At the r²SCAN level, the Cl-F pair (Cl on Cu's site and F on Cu's site) in Cu (Fm-3m) (108-site supercell) (remark: the two sharing one site, which wasn't tried, may be lower) shows a Cl–F interatomic distance (most energetically favourable geometry identified) of 2.67 Å.